DFT results

- MnTa2Se4 [C2/m, No. 12], ferromagnetic alignment: LDA (VWN) net moment 0.63 μB/atom
- ZnMg4SeTe4 [R3m, No. 160]: PBEsol energy of formation -0.79 eV/atom
- cubic niobium stannide, +3% isotropic strain within the (001) plane: LDA (VWN) density of states within about 0.2 eV of the Fermi level 1.243 states/eV per atom
- Ga4Co8NbTa3 [Pm-3m, No. 221], non-spin-polarized: r2SCAN (remark: doubtful: it includes the strain energy of another functional's geometry) energy relative to the ferromagnetic start 323.7 meV per Co atom
- Al2CoIr2VTi2 [P-4m2, No. 115], P-4m2 configuration, 33% heteroatomic pairs: PET-OMat-S (machine-learned potential) volume 14.0 Å³/atom
- AlNiFe2C [P4/mmm, No. 123]: r2SCAN (remark: doubtful) lowest optical phonon at the zone centre (negative if imaginary) 118.9 cm⁻¹
- Sc4Ba3O9 [R-3, No. 148]: SevenNet-0+D3(BJ) (machine-learned potential) (remark: doubtful) energy of formation -3.37 eV/atom
- V6WFe [Amm2], +1% biaxial strain in the (001) plane: r2SCAN longest distance from V to its first shell of neighbours 3.059 Å, strain normal to the (001) plane -1.144 %
- Ru4NbTa [P-3m1, No. 164], in the TaNbCo4 lattice: HSE06 theoretical band gap 0.00 eV
- Sn2Pb4S3Se3 [Cm, No. 8]: PBEsol lattice constant a 21.90 Å, lattice constant b 4.207 Å, lattice constant c 7.288 Å, density 7.322 g/cm³, mean distance to the nearest neighbour 2.886 Å, β of the conventional cell 109.1 °
- YHBrI [P-3m1, No. 164]: rev-vdW-DF2 shear modulus (Hill average) 17.10 GPa, Young's modulus (Hill average) 42.55 GPa, elastic constant C11 92.13 GPa, elastic constant C12 21.66 GPa, elastic constant C13 7.43 GPa
- AuCu8 [I4/mmm]: GFN1-xTB (tight binding) lowest optical phonon at the zone centre (negative if imaginary) 68.97 cm⁻¹